rev-vdW-DF2 predicts that adsorbed 1,3-C6H8 (cyclohexadiene) on Ni(111) (chd: 1,3-cyclohexadiene) has a shortest bond from adsorbate C to surface Ni of 2.00 Å and a longest C-C bond length within the adsorbate of 1.53 Å.